Calculated properties

Q: What does Boltzmann transport at a constant relaxation time (r2SCAN's bands fitted to HSE06's, with spin-orbit coupling) give for Tl2Ga4Te9 [P4/m] (temperature: 600, bands: hse06, doping: 19)?
A: The thermopower at 600 K for 10¹⁹ cm⁻³ hole doping within the constant scattering time approximation is 511 μV/K, the conductivity mass of holes (p = 10¹⁹ cm⁻³, T = 600 K) is 2.31 mₑ, the Fermi surface complexity factor at a hole concentration of 10¹⁹ cm⁻³ and 600 K is 1.2, the power factor S²σ at optimal hole doping at 600 K for a relaxation time of 10 fs is 17.7 μW/(cm K²), the peak thermoelectric power factor (PF) for holes along the most favourable axis at 600 K with a constant relaxation time of 10 fs is 19.4 μW/(cm K²) and the ratio of the maximum p-type power factor along the best axis to the worst-axis power factor at the same carrier concentration and 600 K is 1.4.

Task: estimate the Boltzmann transport at a constant relaxation time (r2SCAN's bands fitted to HSE06's, with spin-orbit coupling) result for BiSbSe3S [Cm] (temperature: 600, bands: hse06, doping: 19).
Answer: thermopower at 600 K for 10¹⁹ cm⁻³ hole doping within the constant scattering time approximation 391 μV/K, conductivity mass of holes (p = 10¹⁹ cm⁻³, T = 600 K) 0.46 mₑ, Fermi surface complexity factor at a hole concentration of 10¹⁹ cm⁻³ and 600 K 3.4, power factor S²σ at optimal hole doping at 600 K for a relaxation time of 10 fs 36.4 μW/(cm K²), peak thermoelectric power factor (PF) for holes along the most favourable axis at 600 K with a constant relaxation time of 10 fs 52.3 μW/(cm K²) and ratio of the maximum p-type power factor along the best axis to the worst-axis power factor at the same carrier concentration and 600 K 4.7

Task: estimate the Boltzmann transport at a constant relaxation time (r2SCAN's bands fitted to HSE06's, with spin-orbit coupling) result for Pb4MgSe5 [C2/m] (temperature: 600, bands: hse06, doping: 19).
Answer: thermopower at 600 K for 10¹⁹ cm⁻³ hole doping within the constant scattering time approximation 255 μV/K, conductivity mass of holes (p = 10¹⁹ cm⁻³, T = 600 K) 0.21 mₑ, Fermi surface complexity factor at a hole concentration of 10¹⁹ cm⁻³ and 600 K 2.2, power factor S²σ at optimal hole doping at 600 K for a relaxation time of 10 fs 12.3 μW/(cm K²), peak thermoelectric power factor (PF) for holes along the most favourable axis at 600 K with a constant relaxation time of 10 fs 34.0 μW/(cm K²) and ratio of the maximum p-type power factor along the best axis to the worst-axis power factor at the same carrier concentration and 600 K 5.7

Q: What does Boltzmann transport at a constant relaxation time (r2SCAN's bands fitted to HSE06's, with spin-orbit coupling) give for GaZn₂HgCu₃SiTe₈ [P4̄] (temperature: 600, bands: hse06, doping: 19)?
A: The thermopower at 600 K for 10¹⁹ cm⁻³ hole doping within the constant scattering time approximation is 347 μV/K, the conductivity mass of holes (p = 10¹⁹ cm⁻³, T = 600 K) is 0.51 mₑ, the Fermi surface complexity factor at a hole concentration of 10¹⁹ cm⁻³ and 600 K is 1.8, the power factor S²σ at optimal hole doping at 600 K for a relaxation time of 10 fs is 14.8 μW/(cm K²), the peak thermoelectric power factor (PF) for holes along the most favourable axis at 600 K with a constant relaxation time of 10 fs is 15.4 μW/(cm K²) and the ratio of the maximum p-type power factor along the best axis to the worst-axis power factor at the same carrier concentration and 600 K is 1.2.

Q: What does Boltzmann transport at a constant relaxation time (r2SCAN's bands fitted to HSE06's, without spin-orbit coupling) give for Bi2Te3 [Fddd] (temperature: 600, bands: hse06, doping: 19)?
A: The thermopower at 600 K for 10¹⁹ cm⁻³ hole doping within the constant scattering time approximation is 414 μV/K, the conductivity mass of holes (p = 10¹⁹ cm⁻³, T = 600 K) is 1.03 mₑ, the Fermi surface complexity factor at a hole concentration of 10¹⁹ cm⁻³ and 600 K is 1.4, the power factor S²σ at optimal hole doping at 600 K for a relaxation time of 10 fs is 29.0 μW/(cm K²), the peak thermoelectric power factor (PF) for holes along the most favourable axis at 600 K with a constant relaxation time of 10 fs is 35.6 μW/(cm K²) and the ratio of the maximum p-type power factor along the best axis to the worst-axis power factor at the same carrier concentration and 600 K is 1.5.

Task: estimate the Boltzmann transport at a constant relaxation time (r2SCAN's bands fitted to HSE06's, with spin-orbit coupling) result for Ag2ZnSiTe4 [Pmn21] (temperature: 600, bands: hse06, doping: 19).
Answer: thermopower at 600 K for 10¹⁹ cm⁻³ hole doping within the constant scattering time approximation 300 μV/K, conductivity mass of holes (p = 10¹⁹ cm⁻³, T = 600 K) 0.49 mₑ, Fermi surface complexity factor at a hole concentration of 10¹⁹ cm⁻³ and 600 K 1.1, power factor S²σ at optimal hole doping at 600 K for a relaxation time of 10 fs 10.8 μW/(cm K²), peak thermoelectric power factor (PF) for holes along the most favourable axis at 600 K with a constant relaxation time of 10 fs 19.7 μW/(cm K²) and ratio of the maximum p-type power factor along the best axis to the worst-axis power factor at the same carrier concentration and 600 K 3.2

Q: What does Boltzmann transport at a constant relaxation time (r2SCAN's bands fitted to HSE06's, with spin-orbit coupling) give for Pd₂Ni₂Ag₆LiNaO₁₂ [R3] (temperature: 600, bands: hse06, doping: 19)?
A: The thermopower at 600 K for 10¹⁹ cm⁻³ hole doping within the constant scattering time approximation is 572 μV/K, the conductivity mass of holes (p = 10¹⁹ cm⁻³, T = 600 K) is 2.22 mₑ, the Fermi surface complexity factor at a hole concentration of 10¹⁹ cm⁻³ and 600 K is 2.7, the power factor S²σ at optimal hole doping at 600 K for a relaxation time of 10 fs is 38.2 μW/(cm K²), the peak thermoelectric power factor (PF) for holes along the most favourable axis at 600 K with a constant relaxation time of 10 fs is 53.3 μW/(cm K²) and the ratio of the maximum p-type power factor along the best axis to the worst-axis power factor at the same carrier concentration and 600 K is 5.6.

Task: estimate the Boltzmann transport at a constant relaxation time (r2SCAN's bands fitted to HSE06's, with spin-orbit coupling) result for CdSb₂ [I4₁22] (temperature: 600, bands: hse06, doping: 19).
Answer: thermopower at 600 K for 10¹⁹ cm⁻³ hole doping within the constant scattering time approximation 432 μV/K, conductivity mass of holes (p = 10¹⁹ cm⁻³, T = 600 K) 0.46 mₑ, Fermi surface complexity factor at a hole concentration of 10¹⁹ cm⁻³ and 600 K 6.3, power factor S²σ at optimal hole doping at 600 K for a relaxation time of 10 fs 61.5 μW/(cm K²), peak thermoelectric power factor (PF) for holes along the most favourable axis at 600 K with a constant relaxation time of 10 fs 68.3 μW/(cm K²) and ratio of the maximum p-type power factor along the best axis to the worst-axis power factor at the same carrier concentration and 600 K 1.4